Computed values

Calculations on the (010) surface of brookite TiO2 (space group Pbca) (4.6 Å film) with PBEsol+U yield an ionisation energy of 7.98 eV. Experimentally, TiO2 (phase not stated) has an ionisation energy of 7.3 eV.
With PBEsol+U, we obtain for the (010) surface of Ti2N2O (space group Cmc21) (12.1 Å film) an ionisation energy of 4.29 eV.
Calculations on a nanosheet of MoSSe (space group P-3m1) (number of layers: 3) with PBE+D3(BJ) (remark: doubtful) yield an ionisation energy of 4.57 eV.
Calculations on the BaAg2SnS4(010) surface (space group I222) (slab thickness = 10.7 Å) with LDA yield an ionisation energy of 5.61 eV.
With r²SCAN, we obtain for a (001) film of Ba2SnO4 (about 13 Å thick, with Sr for the outermost Ba) an ionisation energy of 4.78 eV.
With r²SCAN, we obtain for the (0001) surface of akimotoite (MgSiO3) (space group R-3) (13.7 Å film) an ionisation energy of 5.20 eV.
Calculations on a nanosheet of SnO with HSE06 yield an ionisation energy of 6.08 eV.
Calculations on the (010) surface of Nb2O5 (space group Pmmn) (19.5 Å film) with PBEsol yield an ionisation energy of 5.59 eV. Experiment gives Nb2O5 (phase not stated) an ionisation energy of 7.79 eV.
Calculations on the (11-20) surface of Al2GaNP2 (space group P3m1) (5.5 Å film) with PBE+D4 yield an ionisation energy of 5.34 eV.
Calculations on the M'-YTaO4(010) surface (slab thickness = 5.5 Å) with PBEsol yield an ionisation energy of 7.49 eV.
Calculations on the wurtzite SiGe(11-20) surface (space group P63mc) (5.9 Å thick hydrogen-passivated film) with HSE06@PBE yield an ionisation energy of 5.45 eV.
With r²SCAN, we obtain for the In3P2As(11-20) surface (space group P3m1) (slab thickness = 4.2 Å) an ionisation energy of 5.51 eV.
With r²SCAN, we obtain for the InAl2Sb3(11-20) surface (space group P3m1) (slab thickness = 6.7 Å) an ionisation energy of 5.06 eV.
With optB88-vdW, we obtain for the corundum-type In2O3(0001) surface (space group R-3c) (slab thickness = 9.8 Å) an ionisation energy of 6.71 eV. Measurements on In2O3 (Ia-3) find an ionisation energy of 8.15 eV.
Calculations on the ZrSiC2(10-10) surface (space group P63mc) (slab thickness = 8.5 Å) with PBEsol yield an ionisation energy of 3.17 eV.
With PBEsol, we obtain for the Mg4Se3Te(010) surface (space group Cm) (slab thickness = 8.6 Å) an ionisation energy of 6.11 eV.
With revTPSS, we obtain for the (101) surface of CdIn2Se4 (space group I-42m) (5.3 Å film) an ionisation energy of 5.95 eV.
Calculations on the InGaN2(11-20) surface (space group R3m) (slab thickness = 10.1 Å) with PBEsol yield an ionisation energy of 5.35 eV.
Calculations on the rutile SnO2(100) surface (slab thickness = 12.1 Å) with PBE yield an ionisation energy of 8.00 eV. In the lab, SnO2 (P42/mnm) shows an ionisation energy of 7.9 eV (valence band maximum relative to vacuum).
With PBEsol, we obtain for a S atom occupying a Br lattice site in a sheet of LiO4Br (1 in every 4 substituted) an ionisation energy of 8.24 eV.
Calculations on the (100) surface of Ga2Al3Sb5 (space group Imm2) (4.4 Å film) with r²SCAN yield an ionisation energy of 5.24 eV.
With PBE, we obtain for a nanosheet of HfSn3Se8 an ionisation energy of 5.96 eV.
Calculations on the (10-10) surface of wurtzite ZnS (space group P63mc) (6.6 Å film) with HSE06@PBE yield an ionisation energy of 6.79 eV. In experiments on ZnS (phase not stated), the ionisation energy is 7.5 eV.
With PBEsol, we obtain for the (100) surface of monoclinic ZrO2 (space group P21/c) (15.2 Å film) an ionisation energy of 7.28 eV.
With PBE, we obtain for the Föppl-structure LiO(11-20) surface (slab thickness = 6.3 Å) an ionisation energy of 4.35 eV.
Calculations on a nanosheet of InGaSeTe with LDA (remark: doubtful) yield an ionisation energy of 5.26 eV.
With PBE, we obtain for the (11-20) surface of NaYF4 (space group R-3m) (3.9 Å film) an ionisation energy of 8.33 eV.
With LDA, we obtain for the β-InGaO3(100) surface (slab thickness = 6.4 Å) an ionisation energy of 7.07 eV.
Calculations on the (100) surface of In3Ga2P5 (space group I-4m2) (4.1 Å film) with PBE+D3 yield an ionisation energy of 5.48 eV.
With BLYP+D3, we obtain for the (11-20) surface of GeSiC2 (space group R3m) (9.5 Å film, hydrogen-capped) an ionisation energy of 4.55 eV.
Calculations on the β-TaNO(001) surface (space group P21/c) (slab thickness = 7.7 Å) with HSE06@PBE yield an ionisation energy of 7.55 eV.
Calculations on the (100) surface of GaAl4As5 (space group I-4) (13.5 Å film) with PBEsol yield an ionisation energy of 4.95 eV.